With DFT (r2SCAN), we obtain for VMoPt2 (Cmmm) a theoretical bandgap energy of 0.00 eV.
Calculations on BaBiBSe4 (C2/m) with hybrid DFT (HSE06) yield a theoretical bandgap energy of 1.91 eV.
Calculations on Ta4SiSe8 (F-43m) with hybrid DFT (HSE06) yield a theoretical bandgap energy of 0.00 eV.
Calculations on LaAg2F11 (Ibam) with DFT (r2SCAN) yield a theoretical bandgap energy of 0.59 eV.
Calculations on Y2P4O13 (C2221) with hybrid DFT (HSE06) yield a theoretical bandgap energy of 7.61 eV.
Calculations on AuIn3Sn2S8 (R3m) with DFT (r2SCAN) yield a theoretical bandgap energy of 0.00 eV.
With hybrid DFT (HSE06), we obtain for PdSe8Cl2 (Pbca) a theoretical bandgap energy of 2.21 eV.
With r2SCAN+rVV10, we obtain for V2WSe4S2 (P3m1) a theoretical bandgap energy of 0.18 eV.